Simulation summary

* hydroxylated (101) face of α-cristobalite SiO$_{2}$ with 4.9 OH nm⁻² present as single silanols, band of the bend of OH bonded to Hf and Zr (mixed with the Hf-O stretch of OH bonded to Hf and Zr; the lower in wavenumber of 2 such; one mode per cell) at the reacting site after the step Hf-O-H* + ZrCl4 → Hf-O-ZrCl3* + HCl (earlier: HfCl4 binds at O-H and loses Cl as HCl, then H2O replaces the grafted group's Cl with OH, releasing HCl (three times)), supercell cross-section 1.6 nm²: r²SCAN+rVV10 (remark: the product may have lower forms) share of the named motion in the band 65 %